formula; space group; method; r2SCAN+SOC band gap [eV]
Tl2HgSiSe4; I-42m, #121; r2SCAN with spin–orbit coupling; 0.91